r²SCAN+rVV10 predicts that an interstitial beryllium atom in WZ indium(III) phosphide has a relaxation volume of one Be interstitial of 14.7 Å³ and a change in total cell magnetisation on addition of one beryllium atom of 0.00 μB.

r2SCAN meta-GGA gives an interstitial beryllium atom in Hf7SiO16 (space group P1) a relaxation volume of one Be interstitial of 0.7 Å³ and a change in total cell magnetisation on addition of one beryllium atom of 0.00 μB.